Calculated properties

At the CHGNet 0.3.0 (machine-learned potential) level, Lu2AsBi (R-3m) (-1.2% biaxial strain in the (0001) plane) (remark: doubtful: it relaxed to a cell whose proportions differ from the given one's by over 8%) shows an atomic volume of 26.3 Å3/atom.

At the optPBE-vdW level, tetragonal SnCuAs$_2$ (I-42d, tetragonal) shows a formation energy of 0.00 eV/atom.